Computed values

With r2SCAN+U, we obtain for K2NpPuBr8 [P-1] a net magnetic moment of 0.75 μB/atom.